Calculated properties

[MACE-MPA-0 (machine-learned potential)] TlPdF3 [Pm-3m]: polycrystalline longitudinal elastic wave velocity v_l = 3.495 km s⁻¹, speed of sound (shear waves, polycrystal) = 1.633 km s⁻¹, Debye temperature (elastic) = 215.4 K
[WC] Bi1 Na2 Rb1 [Fm3̄m]: polycrystalline longitudinal elastic wave velocity v_l = 2.701 km s⁻¹, speed of sound (shear waves, polycrystal) = 1.617 km s⁻¹, Debye temperature (elastic) = 167.6 K
[HSE06 hybrid DFT] Mo15 Ta1 [Pm3̄m]: polycrystalline longitudinal elastic wave velocity v_l = 6.610 km s⁻¹, speed of sound (shear waves, polycrystal) = 3.600 km s⁻¹, Debye temperature (elastic) = 479.2 K
[DFT (PBEsol)] Fe2 Ti1 Zn1 [P4/mmm], lattice parameters set to TiFe₂Cd values (remark: doubtful): polycrystalline longitudinal elastic wave velocity v_l = 3.834 km s⁻¹, speed of sound (shear waves, polycrystal) = 2.161 km s⁻¹, Debye temperature (elastic) = 298.0 K
[MACE-MPA-0 (machine-learned potential)] Fe1 Mn1 W1 Zn1 [F4̄3m], lattice parameters set to WMnFeAl values: polycrystalline longitudinal elastic wave velocity v_l = 5.186 km s⁻¹, speed of sound (shear waves, polycrystal) = 2.426 km s⁻¹, Debye temperature (elastic) = 348.3 K
[PET-OMat-S (machine-learned potential)] Nb2 Ta1 [Fd3̄m]: polycrystalline longitudinal elastic wave velocity v_l = 4.585 km s⁻¹, speed of sound (shear waves, polycrystal) = 1.823 km s⁻¹, Debye temperature (elastic) = 230.9 K
[PET-OMAD-S (machine-learned potential)] Hf6GeSi [Pm-3]: polycrystalline longitudinal elastic wave velocity v_l = 3.815 km s⁻¹, speed of sound (shear waves, polycrystal) = 2.035 km s⁻¹, Debye temperature (elastic) = 252.7 K
[PET-OMat-S (machine-learned potential)] C1 Ga1 Zr3 [Pm3̄m]: polycrystalline longitudinal elastic wave velocity v_l = 5.892 km s⁻¹, speed of sound (shear waves, polycrystal) = 3.183 km s⁻¹, Debye temperature (elastic) = 401.1 K
[PET-OMat-S (machine-learned potential)] Al4 Cd1 Co1 O8 [F4̄3m]: polycrystalline longitudinal elastic wave velocity v_l = 7.736 km s⁻¹, speed of sound (shear waves, polycrystal) = 4.043 km s⁻¹, Debye temperature (elastic) = 618.0 K
[PET-OMat-S (machine-learned potential)] Cd3 Cl3 Sb1 [Pm3̄m], lattice parameters set to Cd₃SbBr₃ values: polycrystalline longitudinal elastic wave velocity v_l = 3.180 km s⁻¹, speed of sound (shear waves, polycrystal) = 1.765 km s⁻¹, Debye temperature (elastic) = 188.7 K
[DFT (PBEsol)] Li5 Mn1 Pt6 [Immm] (remark: not the ground state): polycrystalline longitudinal elastic wave velocity v_l = 3.792 km s⁻¹, speed of sound (shear waves, polycrystal) = 2.012 km s⁻¹, Debye temperature (elastic) = 281.7 K
[PET-OMat-S (machine-learned potential)] Ag1 In1 Sn1 [F4̄3m]: polycrystalline longitudinal elastic wave velocity v_l = 2.871 km s⁻¹, speed of sound (shear waves, polycrystal) = 1.159 km s⁻¹, Debye temperature (elastic) = 133.1 K
[PET-OMAD-S (machine-learned potential)] Mo3Rh [Pm-3n]: polycrystalline longitudinal elastic wave velocity v_l = 5.927 km s⁻¹, speed of sound (shear waves, polycrystal) = 2.878 km s⁻¹, Debye temperature (elastic) = 391.1 K
[WC] B1 Hf1 Rh3 [Pm3̄m]: polycrystalline longitudinal elastic wave velocity v_l = 5.705 km s⁻¹, speed of sound (shear waves, polycrystal) = 3.035 km s⁻¹, Debye temperature (elastic) = 422.3 K
[r2SCAN meta-GGA] Cd2 Ir1 O4 [P2/m], lattice parameters set to Mn₂IrO₄ values: polycrystalline longitudinal elastic wave velocity v_l = 5.218 km s⁻¹, speed of sound (shear waves, polycrystal) = 2.059 km s⁻¹, Debye temperature (elastic) = 311.1 K
[PET-OMAD-S (machine-learned potential)] Mg6 W1 [Fm3̄m]: polycrystalline longitudinal elastic wave velocity v_l = 5.149 km s⁻¹, speed of sound (shear waves, polycrystal) = 2.950 km s⁻¹, Debye temperature (elastic) = 351.5 K
[DFT-LDA] Co2 Mn1 Pd1 [P4/nmm]: polycrystalline longitudinal elastic wave velocity v_l = 5.790 km s⁻¹, speed of sound (shear waves, polycrystal) = 2.883 km s⁻¹, Debye temperature (elastic) = 428.6 K
[DFT (PBEsol)] Mn4 Ta1 Ti3 [C2/m]: polycrystalline longitudinal elastic wave velocity v_l = 6.206 km s⁻¹, speed of sound (shear waves, polycrystal) = 3.228 km s⁻¹, Debye temperature (elastic) = 457.1 K
[PET-MAD-S 1.6 (machine-learned potential)] Mo1 Se3 Sr1 [Pm3̄m]: polycrystalline longitudinal elastic wave velocity v_l = 4.083 km s⁻¹, speed of sound (shear waves, polycrystal) = 1.890 km s⁻¹, Debye temperature (elastic) = 217.4 K
[PET-OMat-S (machine-learned potential)] O3 Ti1 V1 [Pm3̄m] (remark: not the ground state): polycrystalline longitudinal elastic wave velocity v_l = 7.837 km s⁻¹, speed of sound (shear waves, polycrystal) = 3.635 km s⁻¹, Debye temperature (elastic) = 540.4 K
[r2SCAN meta-GGA] InAlPSb [Pmc21]: polycrystalline longitudinal elastic wave velocity v_l = 4.843 km s⁻¹, speed of sound (shear waves, polycrystal) = 2.707 km s⁻¹, Debye temperature (elastic) = 298.6 K
[PET-OMat-S (machine-learned potential)] Cr3 Ni1 [Pm3̄n]: polycrystalline longitudinal elastic wave velocity v_l = 6.475 km s⁻¹, speed of sound (shear waves, polycrystal) = 3.314 km s⁻¹, Debye temperature (elastic) = 492.4 K
[DFT (PBEsol)] Co2 Mn2 Ni1 Pd1 Pt2 [C2/m]: polycrystalline longitudinal elastic wave velocity v_l = 5.121 km s⁻¹, speed of sound (shear waves, polycrystal) = 2.861 km s⁻¹, Debye temperature (elastic) = 406.1 K
[MACE-MPA-0 (machine-learned potential)] Mo1 Os1 Ta2 [Fm3̄m]: polycrystalline longitudinal elastic wave velocity v_l = 5.742 km s⁻¹, speed of sound (shear waves, polycrystal) = 2.979 km s⁻¹, Debye temperature (elastic) = 390.7 K